First-principles data

| Crystal | Theory | Remark | Result |
|---|---|---|---|
| Im-3m Ta(110) on P-1 Mg2V2O7(001) | r2SCAN+rVV10 | this method failed a lab check: work of separation | work of separation 2.86 J/m² |
| film of Pt$_{2}$Ge$_{3}$(001) on CuAu$_{3}$(110) | r2SCAN+rVV10 | - | work of separation 2.21 J/m²; shortest distance across 2.38 Å; contact potential -0.0571 eV |
| F-43m SiGe(110) on Fd-3m Si(110), fit 2 | r2SCAN+rVV10 | - | work of separation 2.71 J/m²; shortest distance across 2.36 Å; interface dipole -0.0377 eV |
| film of Au(110) on InP(110) | r2SCAN+rVV10 | this method failed a lab check: work of separation | work of separation 1.58 J/m² |
| Pm-3n W(100) on Pm-3m TiRe(100) | r2SCAN+rVV10 | - | work of separation 6.42 J/m²; shortest distance across 2.55 Å; contact potential 0.529 eV |
| film of HfIr$_{3}$(100) on Cu(100) | r2SCAN+rVV10 | - | work of separation 4.04 J/m²; shortest distance across 2.42 Å; contact potential 0.538 eV |
| film of Ta$_{3}$Al$_{2}$C(100) on LaSe(100) | r2SCAN+rVV10 | - | work of separation 1.99 J/m²; shortest distance across 2.67 Å; contact potential 1.95 eV |
| film of ferroelectric orthorhombic HfO$_{2}$(110) on Ge(110) | r2SCAN+rVV10 | - | work of separation 1.25 J/m²; shortest distance across 1.82 Å; interface dipole -0.901 eV |